Calculated properties

[r²SCAN+D3] (NO)(BF₄) in P2₁2₁2₁: ΔHf = -2.05 eV atom⁻¹
[r²SCAN] CdAsP in P4₁22: ΔHf = -0.16 eV atom⁻¹
[r²SCAN+rVV10] K₂In₂TeS₃ in C2/c: ΔHf = -1.07 eV atom⁻¹
[r²SCAN] SrCr₂O₄ in Pnma: ΔHf = -2.63 eV atom⁻¹
[revTPSS] Sc₄Mo₃ in R3̄: ΔHf = 0.17 eV atom⁻¹
[r²SCAN+rVV10] Cu₂ZnGaTe₄ in I4̄2m: ΔHf = -0.30 eV atom⁻¹
[r²SCAN] Bi12WMo3Te2O36 in P1: ΔHf = -1.59 eV atom⁻¹
[rev-vdW-DF2] Sb₂Se in P3̄m1: ΔHf = -0.14 eV atom⁻¹